According to HSE06, Ti2Al3Pt3 [R-3m] (1 + 1 superlattice) has a density of states within about 0.4 eV of the Fermi level of 0.410 states/eV per atom.
At the PBEsol level, Fe7Zr2 [C2/m] shows a magnetic moment of 1.45 μB/atom.
According to SevenNet-l3i5 (machine-learned potential), Ge2La2Lu2O [I4/mmm] has a volume of 23.4 Å³/atom.
According to PBEsol, CoNi3S2Se2 [Cmm2] (SL with (m, n) = (1, 1)) has a density of states within about 0.4 eV of the Fermi level of 0.822 states/eV per atom, a spin polarisation near the Fermi level of 8.19 %, a largest spin moment on one atom of 0.953 μB, a magnetocrystalline anisotropy (positive for an easy axis) of 0.001 meV/atom, a magnetocrystalline anisotropy per volume (positive for an easy axis) of 0.006 MJ/m³ and an orbital moment of the most magnetic element of 0.034 μB.
According to PBEsol, CGaLaScY [Pmm2] (SL with (m, n) = (2, 2)) has a density of states within about 0.4 eV of the Fermi level of 0.545 states/eV per atom.
According to MS1, SSeV [P-3m1] (SL with (m, n) = (2, 2)) has a density of states within about 0.4 eV of the Fermi level of 0.625 states/eV per atom.
According to vdW-DF-cx, SrMg2SnGe [I4mm] (1 + 1 superlattice) has a density of states within about 0.4 eV of the Fermi level of 0.353 states/eV per atom.
At the r2SCAN-L level, nickel carbide [P6322] shows a theoretical band gap of 0.00 eV.
At the r2SCAN-L level, NiRh2W [Amm2] (remark: doubtful: it includes the strain energy of another functional's geometry) shows a formation energy of -0.16 eV/atom.
At the PBEsol level, Ga4N2PSb [I-4] shows a formation energy of -0.19 eV/atom.
According to HSEsol, BiCoGa2La [P4/mmm] has a bulk modulus of 80 GPa.
According to r2SCAN, FeZnZr2 [P4/mmm] has a volume of 17.6 Å³/atom.